Relaxed structures from a DFT study of Hf on Al's site next to Mg on Al's site in Al2O3 (C2/m)

They can include metastable forms and reference structures, such as a clean host or a free molecule. Learned potentials proposed many of the starting structures, and made any amorphous part.

A periodic cell (Al74HfMgO114, charge -1, net moment 1 μB), relaxed in DD-r2SCAN (33.2% exact exchange):
190
Lattice="1.3586 11.5454 -5.41 -10.3475 5.7727 -5.41 3.1359 7.2159 10.82" pbc="T T T"
Al -8.306 17.285 -9.209
O -7.943 11.532 -7.527
O -7.919 14.423 -7.52
O -7.92 17.311 -7.51
Al -5.181 12.974 -7.031
Al -5.181 15.881 -7.027
O -4.331 14.427 -6.772
O -4.246 11.528 -6.74
Al -8.265 10.096 -6.398
Al -8.251 12.98 -6.4
Mg -2.41 14.398 -6.437
Al -8.242 15.872 -6.39
O -6.442 10.09 -5.78
O -0.551 11.462 -5.766
O -6.45 12.969 -5.773
O -6.443 15.89 -5.759
O -6.439 18.769 -5.758
O -8.397 8.644 -5.065
O -2.556 10.045 -5.05
O -8.398 11.549 -5.062
O -2.555 12.825 -5.022
O -8.404 14.442 -5.047
O -2.681 15.996 -5.009
Al -0.729 12.855 -4.46
Al -6.597 5.771 -4.434
Al -6.591 8.659 -4.439
Al -0.721 10.047 -4.429
Al -6.59 11.542 -4.438
Al -6.601 14.421 -4.435
Al -6.616 17.333 -4.418
Al -6.591 20.207 -4.407
O -4.78 8.659 -4.106
O 1.118 10.068 -4.096
O -4.788 11.528 -4.094
O 1.131 12.96 -4.066
O -4.788 14.395 -4.106
O -4.816 17.363 -4.088
Al -3.849 7.215 -3.816
Al -3.836 10.097 -3.823
Al -3.825 12.962 -3.824
Al -3.964 15.887 -3.81
O -6.933 4.339 -3.318
O -6.929 7.223 -3.308
O -1.037 8.626 -3.294
O -6.935 10.102 -3.307
O -1.008 11.441 -3.289
O -6.935 12.982 -3.3
O -6.899 15.871 -3.292
O -6.928 18.771 -3.281
O -6.9 21.65 -3.284
O -1.124 14.096 -3.213
O -3.37 4.461 -2.147
O -3.462 7.266 -2.128
O -9.247 8.649 -2.082
O -3.457 10.118 -2.125
O -3.484 12.986 -2.114
O -3.501 15.874 -2.132
O -3.467 18.763 -2.119
Al -0.67 2.864 -1.571
Al -0.677 5.784 -1.591
Al -6.536 7.229 -1.608
Al -0.639 8.67 -1.606
Al -6.532 10.113 -1.613
Al -0.633 11.562 -1.604
Al -6.529 12.991 -1.606
Al -0.662 14.457 -1.577
Al -6.528 15.876 -1.591
Al -0.656 17.301 -1.58
Al -6.514 18.764 -1.594
Al -6.505 21.643 -1.593
O 0.243 4.331 -1.282
O -5.608 5.79 -1.338
O 0.28 7.22 -1.315
O -5.606 8.675 -1.329
O 0.291 10.108 -1.301
O -5.601 11.549 -1.32
O 0.291 13.004 -1.273
O -5.601 14.432 -1.314
O 0.338 15.878 -1.259
O -5.596 17.317 -1.308
O -5.577 20.201 -1.312
Al -3.772 5.811 -1.009
Al -3.777 8.687 -0.999
Al -3.769 11.556 -0.997
Al 2.101 12.99 -0.968
Al -3.774 14.429 -0.995
Al -3.768 17.318 -0.995
Al -3.749 20.202 -0.996
O -1.946 5.912 -0.358
O -1.928 8.717 -0.377
O -1.933 11.57 -0.373
O -1.953 14.441 -0.354
O -1.954 17.305 -0.363
O -1.865 2.756 -0.29
O -7.784 10.11 -0.346
O -7.788 13.001 -0.35
O -3.937 7.293 0.337
O -3.918 10.133 0.347
O -3.901 21.633 0.349
O 1.937 11.556 0.377
O -3.921 12.994 0.358
O 1.952 14.439 0.388
O -3.927 15.871 0.354
O -3.919 18.749 0.351
Al -2.077 7.344 0.946
Al -2.088 10.158 0.969
Al -7.944 11.548 0.999
Al -2.102 13.008 0.98
Al -2.111 15.875 0.985
Al -2.107 18.748 0.973
Hf -2.166 4.318 1.219
O -0.231 7.241 1.32
O -6.129 8.67 1.317
O -0.26 10.13 1.313
O -6.12 11.546 1.312
O -0.278 13.007 1.326
O -6.124 14.43 1.314
O -0.285 15.875 1.321
O -6.126 17.311 1.317
O -0.296 18.74 1.291
O -6.108 20.193 1.312
O -0.127 4.337 1.406
Al 0.735 2.841 1.631
Al 0.742 5.823 1.636
Al -5.19 7.228 1.59
Al 0.675 8.693 1.611
Al -5.189 10.106 1.593
Al 0.659 11.57 1.611
Al -5.195 12.989 1.597
Al 0.661 14.444 1.61
Al -5.198 15.871 1.599
Al 0.654 17.317 1.609
Al -5.19 18.748 1.597
Al -5.164 21.624 1.602
O -2.39 8.753 2.1
O -2.409 11.574 2.11
O -2.429 14.436 2.115
O -2.437 17.307 2.109
O -2.438 20.183 2.088
O -2.447 6.109 2.186
O 1.113 20.051 3.229
O 1.102 5.796 3.332
O 1.068 8.675 3.304
O -4.793 10.099 3.285
O 1.06 11.547 3.303
O -4.788 12.981 3.287
O 1.051 14.422 3.304
O -4.81 15.874 3.292
O 1.045 17.273 3.3
Al -2.003 8.645 3.794
Al -2.013 11.536 3.804
Al -2.02 14.418 3.804
Al -2.028 17.302 3.801
O -1.064 7.213 4.124
O -1.081 10.098 4.102
O -6.924 11.534 4.092
O -1.084 12.98 4.091
O -6.924 14.413 4.089
O -1.097 15.86 4.093
Al 0.775 4.336 4.448
Al 0.746 7.23 4.448
Al 0.738 10.106 4.439
Al -5.104 11.537 4.416
Al 0.739 12.984 4.434
Al -5.113 14.421 4.414
Al 0.732 15.858 4.433
Al 0.731 18.739 4.411
O -3.291 8.647 5.029
O -3.292 11.534 5.038
O -3.299 14.423 5.038
O 2.552 10.107 5.063
O 2.557 12.984 5.055
O 2.566 15.843 5.053
O 0.594 5.781 5.801
O 0.584 8.662 5.775
O 0.58 11.545 5.776
O -5.266 12.976 5.76
O 0.577 14.415 5.776
Al 2.395 8.658 6.415
Al -3.448 10.096 6.397
Al 2.393 11.538 6.416
Al 2.408 14.412 6.398
O -1.625 10.101 6.743
O -1.647 12.992 6.705
Al -0.709 8.633 7.004
Al -0.698 11.558 7.025
O 2.112 7.207 7.527
O 2.093 10.098 7.543
O 2.108 12.988 7.526
Al 2.486 7.203 9.22

A periodic cell (Al74HfMgO114), relaxed in r2SCAN:
190
Lattice="1.3651 11.64 -5.4524 -10.4439 5.82 -5.4524 3.1743 7.275 10.9047" pbc="T T T"
Al -8.386 17.447 -9.277
O -8.008 11.632 -7.591
O -7.992 14.542 -7.585
O -7.981 17.442 -7.563
Al -5.2 13.086 -7.071
Al -5.222 16.009 -7.073
O -4.266 11.629 -6.797
O -4.286 14.555 -6.809
Al -8.313 10.181 -6.455
Al -8.31 13.092 -6.457
Al -2.456 14.506 -6.494
Al -8.316 15.993 -6.442
O -0.604 11.516 -5.868
O -6.479 10.185 -5.824
O -6.484 13.093 -5.819
O -6.493 16.001 -5.806
O -6.5 18.917 -5.797
O -2.661 13.097 -5.162
O -8.438 8.732 -5.115
O -2.597 10.146 -5.097
O -8.451 11.654 -5.106
O -8.479 14.547 -5.082
O -2.686 16.034 -5.112
Al -6.658 5.818 -4.463
Al -6.63 8.732 -4.475
Al -0.753 10.156 -4.453
Al -6.629 11.638 -4.467
Al -6.662 14.544 -4.455
Mg -0.731 12.987 -4.447
Al -6.668 17.468 -4.446
Al -6.658 20.375 -4.44
O -4.813 8.732 -4.129
O 1.106 10.177 -4.121
O -4.81 11.629 -4.122
O 1.214 13.116 -4.071
O -4.836 14.533 -4.122
O -4.837 17.483 -4.124
Al -3.879 7.275 -3.85
Al -3.865 13.088 -3.859
Al -3.86 10.182 -3.836
Al -3.955 16.007 -3.835
O -6.977 4.366 -3.33
O -6.994 7.286 -3.33
O -1.061 8.685 -3.32
O -6.987 10.185 -3.327
O -1.126 11.476 -3.254
O -6.986 13.085 -3.32
O -6.967 16.005 -3.317
O -6.982 18.922 -3.31
O -6.972 21.828 -3.308
O -1.167 14.514 -3.16
O -3.506 4.376 -2.136
O -3.502 7.291 -2.14
O -9.323 8.734 -2.071
O -3.501 10.18 -2.122
O -3.492 13.095 -2.137
O -3.485 16.012 -2.144
O -3.476 18.915 -2.134
Al -0.643 5.834 -1.634
Al -6.6 7.288 -1.618
Al -0.652 8.73 -1.621
Al -6.579 10.192 -1.614
Al -0.658 11.608 -1.602
Al -6.57 13.097 -1.614
Al -6.573 16.007 -1.61
Al -6.568 18.917 -1.608
Al -6.566 21.822 -1.601
Al -0.641 14.525 -1.502
Al -0.644 17.501 -1.539
O 0.269 4.369 -1.298
O -5.662 5.836 -1.337
O 0.293 7.279 -1.322
O -5.652 8.733 -1.322
O 0.298 10.165 -1.292
O -5.639 11.642 -1.323
O 0.293 13.066 -1.301
O -5.634 14.554 -1.326
O 0.284 16.018 -1.35
O -5.632 17.46 -1.324
O -5.625 20.366 -1.323
Al -3.832 5.845 -1.031
Al -3.809 8.742 -0.999
Al -3.794 11.644 -1.004
Al 2.128 13.08 -0.978
Al -3.795 14.547 -1.006
Al -3.794 17.462 -0.999
Al -3.786 20.37 -1
O -1.977 2.932 -0.471
O -1.962 5.919 -0.409
O -1.952 8.751 -0.371
O -1.958 11.647 -0.355
O -7.854 13.106 -0.357
O -1.962 17.456 -0.355
O -7.855 10.197 -0.344
O -1.968 14.551 -0.331
O -3.953 7.293 0.365
O -3.951 10.19 0.367
O 1.96 11.641 0.381
O -3.952 13.096 0.362
O 1.95 14.56 0.382
O -3.951 16.005 0.357
O -3.945 18.908 0.361
O -3.941 21.814 0.362
Al -2.104 7.365 0.974
Al -2.117 10.219 0.991
Al -8.015 11.641 1.011
Al -2.129 13.099 1.009
Al -2.131 16 1.012
Al -2.124 18.912 1.002
Hf -2.073 4.332 1.073
O -0.251 7.272 1.333
O -6.183 8.738 1.331
O -0.275 10.199 1.329
O -6.176 11.642 1.328
O -0.281 13.104 1.331
O -6.175 14.549 1.322
O -0.282 15.998 1.307
O -6.176 17.458 1.323
O -0.283 18.902 1.308
O -6.169 20.362 1.324
O -0.079 4.364 1.391
Al 0.782 5.875 1.644
Al -5.246 7.285 1.613
Al 0.668 8.75 1.612
Al -5.24 10.189 1.615
Al 0.662 11.652 1.618
Al -5.239 13.095 1.613
Al 0.663 14.553 1.63
Al -5.239 16.003 1.605
Al 0.656 17.452 1.615
Al -5.234 18.909 1.607
Al -5.231 21.817 1.612
Al 0.824 2.868 1.664
O -2.417 8.77 2.129
O -2.438 11.652 2.139
O -2.448 14.55 2.143
O -2.44 17.453 2.133
O -2.435 20.364 2.126
O -2.444 5.972 2.205
O 1.078 8.741 3.318
O -4.825 10.18 3.318
O 1.07 11.645 3.322
O -4.829 13.092 3.316
O 1.065 14.545 3.329
O -4.846 16.001 3.313
O 1.041 17.435 3.311
O 1.064 20.348 3.284
O 1.1 5.842 3.357
Al -2.025 8.746 3.838
Al -2.028 11.641 3.842
Al -2.027 14.54 3.843
Al -2.017 17.45 3.835
O -1.067 7.307 4.148
O -1.083 10.193 4.128
O -6.976 11.626 4.123
O -1.087 13.09 4.128
O -6.995 14.535 4.134
O -1.093 15.99 4.124
Al 0.771 4.376 4.484
Al 0.769 7.297 4.474
Al 0.755 10.193 4.455
Al -5.146 11.635 4.453
Al 0.75 13.094 4.461
Al -5.149 14.539 4.453
Al 0.748 15.999 4.462
Al 0.757 18.902 4.454
O -3.318 8.723 5.081
O 2.583 10.188 5.085
O -3.316 11.631 5.085
O 2.585 13.086 5.089
O -3.313 14.539 5.085
O 2.585 15.971 5.092
O 0.59 5.822 5.828
O 0.599 8.733 5.815
O 0.59 11.636 5.819
O -5.298 13.079 5.808
O 0.589 14.532 5.817
Al -3.483 10.182 6.446
Al 2.428 11.635 6.439
Al 2.43 14.536 6.441
Al 2.431 8.726 6.45
O -1.642 10.18 6.766
O -1.647 13.096 6.773
Al -0.709 8.719 7.041
Al -0.71 11.639 7.057
O 2.118 7.275 7.586
O 2.123 10.184 7.569
O 2.114 13.082 7.578
Al 2.51 7.252 9.298
Al 2.537 10.173 9.263

A periodic cell (Al74HfMgO114, charge -1, net moment 1 μB), relaxed in r2SCAN:
190
Lattice="1.3651 11.64 -5.4524 -10.4439 5.82 -5.4524 3.1743 7.275 10.9047" pbc="T T T"
Al -8.391 17.428 -9.282
O -8.021 11.628 -7.587
O -7.998 14.542 -7.58
O -8.001 17.455 -7.569
Al -5.232 13.082 -7.085
Al -5.231 16.011 -7.081
O -4.289 11.623 -6.792
O -4.374 14.545 -6.823
Al -8.33 13.087 -6.452
Mg -2.436 14.518 -6.488
Al -8.343 10.179 -6.45
Al -8.322 16.003 -6.442
O -6.505 10.173 -5.825
O -0.562 11.559 -5.813
O -6.514 13.075 -5.819
O -6.507 16.021 -5.806
O -6.501 18.922 -5.804
O -8.477 8.716 -5.103
O -2.583 10.129 -5.089
O -8.478 11.643 -5.1
O -2.581 12.933 -5.061
O -8.483 14.561 -5.086
O -2.703 16.125 -5.045
Al -6.659 5.819 -4.467
Al -6.654 8.73 -4.471
Al -0.732 10.131 -4.461
Al -6.652 11.637 -4.47
Al -0.74 12.962 -4.498
Al -6.662 14.54 -4.468
Al -6.678 17.474 -4.452
Al -6.653 20.372 -4.438
O -4.826 8.729 -4.138
O 1.122 10.152 -4.129
O -4.834 11.623 -4.127
O 1.134 13.068 -4.1
O -4.833 14.514 -4.14
O -4.861 17.504 -4.123
Al -3.876 10.179 -3.854
Al -3.864 13.068 -3.855
Al -3.888 7.274 -3.847
Al -4.001 16.017 -3.84
O -6.996 4.374 -3.343
O -6.991 7.281 -3.332
O -1.049 8.698 -3.319
O -6.997 10.184 -3.332
O -1.019 11.539 -3.315
O -6.996 13.089 -3.325
O -6.962 16.002 -3.318
O -6.99 18.924 -3.305
O -6.962 21.827 -3.309
O -1.138 14.217 -3.244
O -3.404 4.496 -2.165
O -3.494 7.324 -2.146
O -9.329 8.721 -2.102
O -3.49 10.2 -2.143
O -3.515 13.093 -2.132
O -3.536 16.004 -2.148
O -3.498 18.915 -2.137
Al -0.676 2.89 -1.582
Al -0.682 5.83 -1.603
Al -6.592 7.287 -1.62
Al -0.644 8.742 -1.618
Al -6.586 10.195 -1.625
Al -0.638 11.661 -1.616
Al -6.587 13.097 -1.618
Al -0.673 14.589 -1.59
Al -6.585 16.006 -1.603
Al -0.666 17.43 -1.595
Al -6.572 18.917 -1.605
Al -6.561 21.82 -1.605
O 0.247 4.367 -1.292
O -5.657 5.835 -1.347
O 0.281 7.28 -1.324
O -5.655 8.745 -1.338
O 0.291 10.193 -1.311
O -5.649 11.644 -1.33
O 0.289 13.119 -1.288
O -5.651 14.549 -1.323
O 0.352 16.008 -1.258
O -5.646 17.459 -1.317
O -5.626 20.366 -1.322
Al -3.804 5.857 -1.019
Al -3.811 8.757 -1.01
Al -3.802 11.65 -1.007
Al 2.116 13.099 -0.978
Al -3.809 14.547 -1.003
Al -3.802 17.46 -1.003
Al -3.783 20.367 -1.005
O -1.964 5.953 -0.362
O -1.946 8.786 -0.381
O -1.951 11.664 -0.376
O -7.858 13.107 -0.353
O -1.973 14.558 -0.354
O -1.973 17.448 -0.363
O -1.882 2.788 -0.291
O -7.851 10.193 -0.349
O -3.969 7.35 0.339
O -3.951 10.215 0.35
O 1.954 11.652 0.38
O -3.955 13.1 0.361
O 1.973 14.556 0.392
O -3.962 16.001 0.359
O -3.953 18.903 0.354
O -3.934 21.811 0.352
Al -2.093 7.402 0.95
Al -2.105 10.24 0.98
Al -8.012 11.644 1.009
Al -2.119 13.114 0.99
Al -2.13 16.004 0.996
Al -2.124 18.902 0.983
Hf -2.19 4.352 1.238
O -0.234 7.3 1.329
O -6.182 8.741 1.327
O -0.262 10.212 1.323
O -6.172 11.64 1.322
O -0.278 13.112 1.335
O -6.177 14.549 1.324
O -0.286 16.005 1.332
O -6.18 17.454 1.327
O -0.296 18.894 1.301
O -6.161 20.359 1.322
O -0.139 4.373 1.414
Al 0.736 2.865 1.642
Al 0.743 5.869 1.647
Al -5.236 7.287 1.602
Al 0.68 8.763 1.623
Al -5.235 10.189 1.605
Al 0.665 11.664 1.623
Al -5.241 13.095 1.61
Al 0.667 14.561 1.621
Al -5.245 16.001 1.612
Al 0.66 17.459 1.62
Al -5.236 18.902 1.61
Al -5.21 21.802 1.613
O -2.408 8.82 2.117
O -2.427 11.668 2.127
O -2.448 14.554 2.134
O -2.456 17.449 2.128
O -2.456 20.349 2.106
O -2.465 6.151 2.196
O 1.078 8.744 3.329
O -4.832 10.181 3.31
O 1.071 11.64 3.328
O -4.829 13.088 3.313
O 1.063 14.54 3.328
O -4.85 16.004 3.318
O 1.056 17.416 3.325
O 1.126 20.218 3.255
O 1.116 5.843 3.354
Al -2.015 8.711 3.824
Al -2.025 11.629 3.835
Al -2.032 14.536 3.836
Al -2.04 17.444 3.832
O -1.087 10.178 4.134
O -6.98 11.629 4.125
O -1.09 13.086 4.124
O -6.982 14.533 4.123
O -1.102 15.99 4.127
O -1.072 7.264 4.152
Al -5.144 11.631 4.449
Al -5.154 14.539 4.448
Al 0.741 18.894 4.443
Al 0.793 4.371 4.481
Al 0.754 7.286 4.48
Al 0.748 10.188 4.472
Al 0.75 13.09 4.466
Al 0.743 15.989 4.465
O -3.316 8.718 5.068
O 2.578 10.189 5.102
O -3.317 11.629 5.077
O 2.584 13.091 5.094
O -3.325 14.541 5.077
O 2.593 15.974 5.092
O 0.608 5.83 5.848
O 0.594 8.732 5.82
O 0.591 11.639 5.822
O -5.306 13.083 5.806
O 0.589 14.533 5.822
Al -3.472 10.178 6.449
Al 2.436 14.531 6.45
Al 2.423 8.729 6.466
Al 2.42 11.633 6.468
O -1.633 10.183 6.795
O -1.655 13.099 6.756
Al -0.71 8.704 7.059
Al -0.699 11.653 7.08
O 2.14 7.267 7.587
O 2.119 10.181 7.603
O 2.134 13.095 7.586
Al 2.52 7.262 9.292

A periodic cell (Al74HfMgO114, charge +1, net moment 1 μB), relaxed in HSEsol:
190
Lattice="1.3619 11.5756 -5.4215 -10.3569 5.7878 -5.4215 3.1357 7.2347 10.8429" pbc="T T T"
Al -8.333 14.465 -9.234
Al -8.276 17.358 -9.217
O -7.932 11.571 -7.548
O -7.923 14.469 -7.54
O -7.903 17.345 -7.511
Al -5.158 13.016 -7.032
Al -5.165 15.925 -7.032
O -4.238 14.472 -6.762
O -4.229 11.566 -6.749
Al -2.426 14.439 -6.456
Al -8.245 10.125 -6.422
Al -8.241 13.02 -6.421
Al -8.225 15.903 -6.395
O -6.428 10.126 -5.787
O -0.586 11.438 -5.817
O -6.431 13.025 -5.783
O -6.427 15.915 -5.767
O -6.43 18.815 -5.762
O -8.376 8.676 -5.094
O -8.386 11.591 -5.087
O -2.62 12.999 -5.111
O -8.412 14.472 -5.061
O -2.656 15.938 -5.086
O -2.555 10.112 -5.037
Al -6.584 8.68 -4.455
Al -0.726 10.021 -4.529
Mg -0.691 12.966 -4.495
Al -6.596 5.785 -4.438
Al -6.588 11.574 -4.45
Al -6.611 14.463 -4.431
Al -6.603 17.37 -4.421
Al -6.595 20.261 -4.422
O -4.778 8.677 -4.103
O 1.073 10.15 -4.079
O -4.783 11.565 -4.098
O -4.798 14.454 -4.096
O -4.788 17.388 -4.099
O 1.205 13.034 -4.03
Al -3.837 7.233 -3.828
Al -9.535 8.644 -3.762
Al -3.853 10.121 -3.82
Al -3.848 13.018 -3.839
Al -3.916 15.919 -3.811
O -6.926 4.345 -3.308
O -6.951 7.245 -3.313
O -1.039 8.643 -3.324
O -6.947 10.126 -3.316
O -6.946 13.011 -3.308
O -6.917 15.916 -3.302
O -6.932 18.816 -3.298
O -6.92 21.706 -3.302
O -1.021 11.395 -3.203
O -1.143 14.415 -3.158
O -3.466 4.357 -2.12
O -3.448 7.262 -2.129
O -9.24 8.687 -2.056
O -3.405 10.153 -2.129
O -3.421 13.004 -2.134
O -3.436 15.918 -2.132
O -3.433 18.809 -2.119
Al -0.64 5.798 -1.627
Al -6.537 7.256 -1.613
Al -0.653 8.672 -1.624
Al -6.539 10.137 -1.613
Al -6.527 13.022 -1.611
Al -6.519 15.91 -1.604
Al -6.517 18.802 -1.605
Al -6.502 21.688 -1.615
Al -0.64 14.455 -1.502
Al -0.641 17.413 -1.525
Al -0.616 11.551 -1.446
O 0.282 15.935 -1.353
O 0.268 4.344 -1.292
O -5.606 5.811 -1.332
O 0.289 7.238 -1.322
O -5.588 8.7 -1.334
O 0.302 10.103 -1.294
O -5.59 11.575 -1.332
O 0.303 13.005 -1.293
O -5.579 14.462 -1.332
O -5.583 17.356 -1.321
O -5.577 20.244 -1.32
Al -3.793 5.821 -1.025
Al -3.763 8.699 -0.993
Al -3.774 11.586 -0.984
Al 2.134 13.016 -0.965
Al -3.755 14.468 -0.999
Al -3.76 17.365 -0.993
Al -3.754 20.253 -0.991
O -1.958 2.923 -0.466
O -1.944 5.887 -0.399
O -1.93 8.713 -0.367
O -7.791 13.031 -0.35
O -7.792 10.14 -0.342
O -1.952 11.587 -0.325
O -1.948 14.464 -0.324
O -1.946 17.36 -0.343
O -3.92 10.138 0.35
O -3.919 15.914 0.348
O -3.916 7.259 0.355
O 1.944 11.577 0.371
O -3.924 13.024 0.352
O 1.936 14.476 0.371
O -3.916 18.806 0.353
O -3.923 21.705 0.361
Al -2.086 7.329 0.969
Al -2.108 10.162 1.006
Al -7.955 11.577 0.996
Al -2.12 13.036 1.022
Al -2.116 15.918 1.005
Al -2.11 18.811 0.997
Hf -2.058 4.326 1.077
O -0.251 7.234 1.325
O -6.132 8.688 1.317
O -0.273 10.151 1.313
O -6.13 11.576 1.317
O -0.28 13.023 1.319
O -6.129 14.47 1.313
O -0.28 15.908 1.301
O -6.13 17.363 1.315
O -0.282 18.799 1.311
O -6.127 20.254 1.313
O -0.077 4.342 1.384
Al 0.781 5.846 1.639
Al -5.197 7.245 1.606
Al 0.663 8.704 1.606
Al -5.198 10.132 1.605
Al 0.672 11.588 1.625
Al -5.202 13.024 1.604
Al 0.66 14.468 1.614
Al -5.197 15.916 1.594
Al 0.653 17.356 1.611
Al -5.191 18.807 1.597
O -2.409 8.725 2.118
O -2.438 11.59 2.133
O -2.438 14.476 2.133
O -2.434 17.359 2.119
O -2.43 20.255 2.114
O -2.438 5.949 2.195
O 1.094 5.812 3.343
O 1.071 8.693 3.302
O -4.79 10.122 3.302
O 1.072 11.577 3.314
O -4.798 13.018 3.3
O 1.056 14.456 3.306
O -4.812 15.911 3.295
O 1.029 17.337 3.308
O 1.06 20.235 3.282
Al -2.02 8.702 3.822
Al -2.02 11.578 3.828
Al -2.022 14.462 3.825
Al -2.019 17.357 3.811
O -1.065 7.272 4.129
O -1.078 10.139 4.104
O -6.934 11.554 4.114
O -1.083 13.02 4.104
O -6.955 14.451 4.121
O -1.092 15.908 4.11
Al 0.746 10.132 4.437
Al -5.109 11.568 4.429
Al 0.739 13.014 4.438
Al -5.117 14.46 4.426
Al 0.727 15.892 4.42
Al 0.734 18.801 4.429
Al 0.758 4.355 4.46
Al 0.756 7.258 4.452
O 2.562 15.871 5.042
O -3.302 8.681 5.062
O 2.562 10.127 5.06
O -3.298 11.567 5.065
O 2.561 13.013 5.063
O -3.296 14.458 5.062
O 0.576 5.789 5.792
O 0.587 8.684 5.781
O 0.58 11.573 5.782
O -5.265 13.003 5.77
O 0.58 14.46 5.776
Al 2.405 8.676 6.41
Al -3.466 10.128 6.413
Al 2.403 11.564 6.398
Al 2.404 14.431 6.4
O -1.637 10.123 6.736
O -1.639 13.025 6.738
Al -0.707 8.671 7.009
Al -0.707 11.574 7.02
O 2.084 7.231 7.541
O 2.088 10.125 7.522
O 2.077 13.005 7.532
Al 2.48 7.207 9.239
Al 2.505 10.119 9.202

A periodic cell (Al74HfMgO114), relaxed in HSEsol:
190
Lattice="1.3619 11.5756 -5.4215 -10.3569 5.7878 -5.4215 3.1357 7.2347 10.8429" pbc="T T T"
Al -8.326 14.463 -9.237
Al -8.304 17.351 -9.222
O -7.93 11.568 -7.545
O -7.914 14.463 -7.539
O -7.9 17.346 -7.516
Al -5.154 13.014 -7.033
Al -5.178 15.922 -7.036
O -4.224 11.565 -6.761
O -4.244 14.476 -6.773
Al -2.428 14.427 -6.454
Al -8.241 10.125 -6.417
Al -8.238 13.02 -6.419
Al -8.244 15.905 -6.402
O -6.42 10.129 -5.788
O -0.59 11.45 -5.83
O -6.425 13.022 -5.782
O -6.435 15.912 -5.767
O -6.442 18.812 -5.758
O -8.366 8.684 -5.094
O -2.572 10.089 -5.074
O -8.379 11.589 -5.084
O -2.634 13.024 -5.137
O -8.409 14.466 -5.058
O -2.657 15.945 -5.086
Al -6.571 8.684 -4.454
Al -6.601 5.786 -4.44
Al -0.742 10.098 -4.432
Al -6.571 11.574 -4.446
Mg -0.718 12.914 -4.422
Al -6.606 14.462 -4.432
Al -6.611 17.37 -4.424
Al -6.601 20.262 -4.418
O -4.769 8.685 -4.103
O 1.103 10.122 -4.095
O -4.767 11.565 -4.096
O -4.794 14.45 -4.097
O -4.794 17.386 -4.099
O 1.214 13.046 -4.044
Al -3.84 7.236 -3.826
Al -9.527 8.64 -3.762
Al -3.819 10.126 -3.811
Al -3.824 13.015 -3.834
Al -3.917 15.917 -3.812
O -6.928 4.342 -3.315
O -6.947 7.247 -3.316
O -1.057 8.636 -3.306
O -6.94 10.128 -3.313
O -6.939 13.01 -3.306
O -6.916 15.915 -3.302
O -6.933 18.817 -3.294
O -6.922 21.707 -3.293
O -1.125 11.41 -3.239
O -1.163 14.434 -3.146
O -3.47 4.353 -2.12
O -3.465 7.251 -2.124
O -9.237 8.686 -2.053
O -3.466 10.124 -2.105
O -3.458 13.022 -2.12
O -3.451 15.923 -2.129
O -3.44 18.81 -2.118
Al -0.639 5.803 -1.627
Al -6.554 7.248 -1.612
Al -0.649 8.683 -1.615
Al -6.533 10.135 -1.608
Al -0.656 11.544 -1.596
Al -6.522 13.024 -1.608
Al -6.525 15.918 -1.603
Al -6.52 18.812 -1.602
Al -6.518 21.701 -1.595
Al -0.637 14.444 -1.496
Al -0.64 17.405 -1.532
O 0.268 4.346 -1.29
O -5.619 5.805 -1.332
O 0.292 7.24 -1.316
O -5.609 8.685 -1.316
O 0.297 10.11 -1.286
O -5.597 11.577 -1.317
O 0.293 12.993 -1.296
O -5.591 14.472 -1.321
O 0.284 15.929 -1.348
O -5.589 17.364 -1.318
O -5.581 20.253 -1.317
Al -3.802 5.813 -1.022
Al -3.78 8.693 -0.99
Al -3.766 11.58 -0.995
Al 2.113 13.007 -0.969
Al -3.765 14.466 -0.998
Al -3.764 17.365 -0.992
Al -3.756 20.257 -0.991
O -1.959 2.916 -0.464
O -1.946 5.886 -0.401
O -1.936 8.703 -0.365
O -7.793 10.14 -0.337
O -1.943 11.583 -0.349
O -7.792 13.033 -0.35
O -1.953 14.47 -0.326
O -1.947 17.359 -0.348
O -3.923 7.253 0.359
O -3.922 10.134 0.361
O 1.943 11.576 0.375
O -3.924 13.023 0.356
O 1.932 14.479 0.375
O -3.922 15.917 0.351
O -3.916 18.804 0.354
O -3.913 21.693 0.356
Al -2.088 7.324 0.967
Al -2.103 10.162 0.983
Al -7.955 11.577 1.003
Al -2.115 13.026 1
Al -2.117 15.912 1.003
Al -2.109 18.808 0.993
Hf -2.052 4.309 1.066
O -0.248 7.229 1.327
O -6.137 8.689 1.325
O -0.275 10.142 1.323
O -6.131 11.577 1.323
O -0.281 13.032 1.324
O -6.129 14.469 1.316
O -0.282 15.909 1.298
O -6.131 17.362 1.317
O -0.283 18.798 1.301
O -6.124 20.25 1.318
O -0.071 4.34 1.388
Al 0.786 5.844 1.639
Al -5.204 7.244 1.606
Al 0.664 8.701 1.605
Al -5.199 10.133 1.609
Al 0.658 11.587 1.611
Al -5.198 13.023 1.606
Al 0.659 14.472 1.623
Al -5.198 15.915 1.598
Al 0.652 17.355 1.608
Al -5.193 18.805 1.6
O -2.407 8.722 2.114
O -2.429 11.587 2.123
O -2.439 14.469 2.127
O -2.431 17.357 2.117
O -2.426 20.252 2.111
O -2.434 5.941 2.19
O 1.097 5.81 3.344
O 1.072 8.692 3.303
O -4.785 10.123 3.303
O 1.064 11.58 3.306
O -4.789 13.019 3.301
O 1.059 14.463 3.313
O -4.807 15.913 3.297
O 1.034 17.338 3.296
O 1.058 20.235 3.269
Al -2.019 8.698 3.815
Al -2.022 11.576 3.818
Al -2.021 14.459 3.817
Al -2.009 17.353 3.81
O -1.064 7.267 4.124
O -1.08 10.136 4.104
O -6.928 11.561 4.097
O -1.085 13.016 4.103
O -6.946 14.453 4.109
O -1.09 15.9 4.098
Al 0.743 10.136 4.433
Al -5.113 11.57 4.43
Al 0.738 13.021 4.439
Al -5.116 14.459 4.43
Al 0.736 15.91 4.439
Al 0.745 18.798 4.431
Al 0.759 4.351 4.462
Al 0.758 7.257 4.452
O -3.299 8.674 5.057
O 2.557 10.132 5.06
O -3.297 11.566 5.06
O 2.559 13.013 5.064
O -3.292 14.459 5.06
O 2.559 15.882 5.066
O 0.576 5.79 5.791
O 0.586 8.685 5.779
O 0.577 11.572 5.782
O -5.266 13.006 5.771
O 0.575 14.451 5.78
Al 2.404 8.678 6.411
Al -3.465 10.126 6.407
Al 2.4 11.571 6.4
Al 2.402 14.455 6.402
O -1.639 10.124 6.729
O -1.643 13.025 6.737
Al -0.71 8.671 7.004
Al -0.711 11.575 7.02
O 2.084 7.235 7.54
O 2.09 10.128 7.523
O 2.08 13.01 7.531
Al 2.475 7.212 9.243
Al 2.503 10.117 9.208
